VSn₂Se₆ (C2/m), isolated sheet, 1 layer | DFT (LDA) | near-Fermi-level density of states (DOS, window half-width ≈ 0.2 eV) 0.608 states/eV per atom | spin polarization around the Fermi energy 62.74 % | largest atomic spin magnetic moment 1.002 Bohr magnetons
NiRhF₆ (11-20) surface (P312), 9.5 Å film | DFT-HSE06 (remark: doubtful) | calculated energy band gap 0.5 eV